DFT results

Q: What does r²SCAN give for TlSe-type TlInSe$_2$?
A: The formation energy is -0.68 eV/atom.

Q: What does HSE give for CaV4O9 (space group P4/n)?
A: The formation energy is -2.77 eV/atom.

Task: estimate the r²SCAN+U result for monoclinic RbLa$_7$Cu$_{16}$O$_{32}$ (space group P2).
Answer: formation energy -1.73 eV/atom

Q: What does r²SCAN give for hexagonal Zr$_3$SiB$_4$ (space group P$\bar{6}$m2)?
A: The formation energy is -0.92 eV/atom.

Task: estimate the r²SCAN+rVV10 result for cubic SrAl$_{12}$Sb$_6$Se$_{10}$ (space group I$\bar{4}$3m).
Answer: formation energy -0.75 eV/atom

Q: What does r²SCAN+rVV10 give for trigonal Zr$_5$InB$_8$Sb (space group P3m1)?
A: The formation energy is -0.92 eV/atom.

Task: estimate the PBE0 result for triclinic Ba$_{23}$Sr$_6$NiO$_{30}$ (space group P1).
Answer: formation energy -2.56 eV/atom

Q: What does r²SCAN+D4 give for triclinic GaGe$_{11}$F$_{24}$ (space group P1)?
A: The formation energy is -2.20 eV/atom.

Q: What does r²SCAN give for monoclinic Sc$_5$Th$_2$Zr$_3$C$_2$N$_8$ (space group Cm)?
A: The formation energy is -1.75 eV/atom.

Q: What does r²SCAN give for monoclinic Ba$_2$La$_2$FeCrTi$_2$O$_{12}$ (space group Pm)?
A: The formation energy is -3.16 eV/atom.

Q: What does r²SCAN give for rhombohedral BaYHf$_2$N$_4$ (space group R$\bar{3}$m)?
A: The formation energy is -1.74 eV/atom.

Q: What does r²SCAN+rVV10 give for hexagonal MnTa$_3$Se$_6$ (space group P6$_3$22)?
A: The formation energy is -0.96 eV/atom.